compound; space group; case; functional; E_vac − E_F [eV]
AuSiTh (10-10) surface; P-6m2; a half-occupied layer of Au termination above Th; DFT-r2SCAN; 4.09
spinel CoRh2S4 (110) surface; -; CoRhS2 termination above S; DFT-r2SCAN; 5.40
RuSc2Zn3 (0001) surface; R-3m; 3 Zn termination above Sc; DFT-r2SCAN; 4.52
B4MnPr (010) surface; Pbam; 2 B termination above Pr; DFT-r2SCAN; 3.62
Heusler AlHfPd2 (111) surface; -; a half-occupied layer of Al termination above Pd; DFT-r2SCAN; 4.67
Heusler Au2InY (111) surface; -; Au termination above Y; DFT-r2SCAN; 4.21
A15 V3Ge; Pm-3n; (111) surface, ending in 3 V over Ge; DFT-r2SCAN; 3.86
Eu3Al2As4; C2/c; (10-1) surface, ending in Al over EuAs; r²SCAN+rVV10; 2.98